formula	space group	system	theory	mean electron mass [m_e]
ZrSnHf$_{2}$Si$_{4}$O$_{16}$	Immm	-2.4% biaxial strain in the (001) plane	r²SCAN+D3(BJ)-ATM	0.75